Computed values

r2SCAN+rVV10 gives Tl₃Te₄Br (P4/mmm) a width of the clear window above the lowest plasmon of 0.00 eV, a width of the hyperbolic range of photon energy of 2.30 eV, a chroma C* of 37, a lightness L* of 84, a redness a* of -7 and a yellowness b* of 36. r2SCAN+rVV10 predicts that ordered Ba₀.₅Ca₀.₅AcTe₂ (R3̄m) has a width of the clear window above the lowest plasmon of 1.30 eV, a width of the hyperbolic range of photon energy of 0.00 eV, a chroma C* of 16, a lightness L* of 39, a redness a* of -5 and a yellowness b* of -16. r2SCAN+rVV10 gives OsO₂F (Imma) a width of the clear window above the lowest plasmon of 0.01 eV, a width of the hyperbolic range of photon energy of 2.64 eV, a chroma C* of 12, a lightness L* of 83, a redness a* of -3 and a yellowness b* of 11. r2SCAN+rVV10 predicts that CsInI₃ (Pm3̄m) has a width of the clear window above the lowest plasmon of 0.92 eV, a width of the hyperbolic range of photon energy of 0.00 eV, a chroma C* of 6, a lightness L* of 42, a redness a* of -2 and a yellowness b* of -5. DFT (r2SCAN) gives CsGaAs (P-6m2) a width of the clear window above the lowest plasmon of 0.00 eV, a width of the hyperbolic range of photon energy of 0.60 eV, a chroma C* of 13, a lightness L* of 57, a redness a* of -9 and a yellowness b* of -9. r2SCAN+rVV10 gives Na₃Cu₄Se₄ (P2/m) a width of the clear window above the lowest plasmon of 0.00 eV, a width of the hyperbolic range of photon energy of 1.19 eV, a chroma C* of 2, a lightness L* of 52, a redness a* of 0.00 and a yellowness b* of -2. DFT (r2SCAN) gives KCu₂S₂ (P3̄m1) a width of the clear window above the lowest plasmon of 0.20 eV, a width of the hyperbolic range of photon energy of 0.58 eV, a chroma C* of 7, a lightness L* of 37, a redness a* of 6 and a yellowness b* of -4. r2SCAN+rVV10 predicts that Hf₂TiN₂Cl₂ (R3m) has a width of the clear window above the lowest plasmon of 0.00 eV, a width of the hyperbolic range of photon energy of 0.10 eV, a chroma C* of 12, a lightness L* of 80, a redness a* of 12 and a yellowness b* of 4. DFT (r2SCAN) gives CaTaN₂ (Fd3̄m) a width of the clear window above the lowest plasmon of 0.00 eV, a width of the hyperbolic range of photon energy of 0.00 eV, a chroma C* of 39, a lightness L* of 54, a redness a* of 37 and a yellowness b* of 11. DFT (r2SCAN) predicts that TlBaO₃ (Imma) has a width of the clear window above the lowest plasmon of 0.00 eV, a width of the hyperbolic range of photon energy of 0.00 eV, a chroma C* of 50, a lightness L* of 69, a redness a* of 0.00 and a yellowness b* of 50. DFT (r2SCAN) gives Cs₅Ag₂Cl₄ (I4/mmm) a width of the clear window above the lowest plasmon of 4.60 eV, a width of the hyperbolic range of photon energy of 0.75 eV, a chroma C* of 21, a lightness L* of 38, a redness a* of 17 and a yellowness b* of 12. DFT (r2SCAN) predicts that Sr2Cu3O5 (Cmmm) has a width of the clear window above the lowest plasmon of 0.00 eV, a width of the hyperbolic range of photon energy of 1.76 eV, a chroma C* of 6, a lightness L* of 57, a redness a* of 2 and a yellowness b* of 6. DFT (r2SCAN) predicts that LiMgGe (F-43m) has a width of the clear window above the lowest plasmon of 0.00 eV, a width of the hyperbolic range of photon energy of 0.00 eV, a chroma C* of 49, a lightness L* of 59, a redness a* of 41 and a yellowness b* of 28. DFT (r2SCAN) gives Cu2BeZn (Fm-3m) a width of the clear window above the lowest plasmon of 0.01 eV, a width of the hyperbolic range of photon energy of 0.00 eV, a chroma C* of 30, a lightness L* of 98, a redness a* of -11 and a yellowness b* of 27. DFT (r2SCAN) gives SrCu2As2 (I4/mmm) a width of the clear window above the lowest plasmon of 0.00 eV, a width of the hyperbolic range of photon energy of 0.81 eV, a chroma C* of 18, a lightness L* of 81, a redness a* of -5 and a yellowness b* of 17. DFT (r2SCAN) predicts that K₃NaB₃N₃ (P3) has a width of the clear window above the lowest plasmon of 2.39 eV, a width of the hyperbolic range of photon energy of 0.28 eV, a chroma C* of 10, a lightness L* of 95, a redness a* of -1 and a yellowness b* of 10. r2SCAN+rVV10 gives K₃Re₂P₄ (Cm) a width of the clear window above the lowest plasmon of 0.87 eV, a width of the hyperbolic range of photon energy of 0.70 eV, a chroma C* of 11, a lightness L* of 56, a redness a* of 4 and a yellowness b* of -11. r2SCAN+rVV10 predicts that NaSnSe₂ (R3̄m) has a width of the clear window above the lowest plasmon of 0.50 eV, a width of the hyperbolic range of photon energy of 0.25 eV, a chroma C* of 6, a lightness L* of 61, a redness a* of 0.00 and a yellowness b* of -6. DFT (r2SCAN) gives Li₁₈Cu₅Cl₁₅ (Amm2) a width of the clear window above the lowest plasmon of 0.00 eV, a width of the hyperbolic range of photon energy of 1.31 eV, a chroma C* of 25, a lightness L* of 50, a redness a* of 5 and a yellowness b* of 25. DFT (r2SCAN) predicts that TlWO3 (Pm-3m) has a width of the clear window above the lowest plasmon of 0.47 eV, a width of the hyperbolic range of photon energy of 0.00 eV, a chroma C* of 27, a lightness L* of 37, a redness a* of -3 and a yellowness b* of -27. r2SCAN+rVV10 gives KTa₃S₆ (R3̄) a width of the clear window above the lowest plasmon of 0.00 eV, a width of the hyperbolic range of photon energy of 0.82 eV, a chroma C* of 39, a lightness L* of 68, a redness a* of 1 and a yellowness b* of 39. r2SCAN+rVV10 predicts that BaAcTe2 (R-3m) has a width of the clear window above the lowest plasmon of 1.37 eV, a width of the hyperbolic range of photon energy of 0.00 eV, a chroma C* of 18, a lightness L* of 38, a redness a* of -3 and a yellowness b* of -17. DFT (r2SCAN) predicts that HfTa₁₂O₂₉ (I4̄m2) has a width of the clear window above the lowest plasmon of 1.99 eV, a width of the hyperbolic range of photon energy of 1.35 eV, a chroma C* of 20, a lightness L* of 37, a redness a* of 20 and a yellowness b* of 0.00. DFT (r2SCAN) gives LiWO3 (R3c) a width of the clear window above the lowest plasmon of 1.75 eV, a width of the hyperbolic range of photon energy of 0.09 eV, a chroma C* of 71, a lightness L* of 64, a redness a* of 21 and a yellowness b* of 68.